Computed values

LaPdGa intermetallic (space group P-6m2, no. 187) by SCAN+rVV10 -> D(E) averaged from about 0.2 eV below to about 0.2 eV above EF 0.669 states/eV per atom, average band velocity magnitude at EF 5.028 10⁵ m/s